First-principles data

Hf2Zr3CN4 (#8), neutral missing zirconium atom (site 1 of 3), 30-atom cell by optB88-vdW => density of states within about 0.4 eV of the Fermi level 0.259 states/eV per atom
ZrPbPBr (Pmn21) by PBE+D3(BJ) => density of states within about 0.2 eV of the Fermi level 0.425 states/eV per atom
YSc3InN5 (#107) by HSE06+D3(BJ) => calculated band gap 1.18 eV
Fe3Co4Ni5 (#25) by LDA => density of states within about 0.4 eV of the Fermi level 0.970 states/eV per atom, spin polarisation near the Fermi level -34.70 %, largest spin moment on one atom 2.637 μB
TaW3S7Se (#156), neutral sulfur-on-tungsten antisite (site 1 of 3), 36-atom cell by PBE+D3(BJ) => density of states within about 0.4 eV of the Fermi level 0.267 states/eV per atom
InGa3Al2Sb6 (#156), aluminum-site mercury (site 1 of 2), 25% Hg by r2SCAN => calculated gap between filled and empty levels 0.000 eV
zinc-blende SiGe (#216) by GFN1-xTB (tight binding) => calculated band gap 0.34 eV [experiment: Si0.5Ge0.5 (alloy, amorphous): optical gap = 1.43 eV (film, hydrogenated a-Si,Ge:H, about 50 at.% Ge, magnetron sputtered, Tauc plot)]
ScVAs2Cl2 (#6) by PBE+D3(BJ) => mean spacing of the layers 6.020 Å
BaSrSi4 (#119), neutral missing strontium atom, 30-atom cell, from the pure elements by PBE (remark: doubtful: it includes the strain energy of another functional's geometry) => formation energy 3.36 eV
YCoC2 (#38), (010) slab, 11.3 Å film by PBE => work function 4.15 eV
Hf3S4Se2, Br substituting for S (site 3 of 4) in a sheet, 1 in 12 by WC (remark: doubtful) => work function 4.94 eV
Fe2SbAsS2 (#2) by PBEsol => electron effective mass 1.22 m_e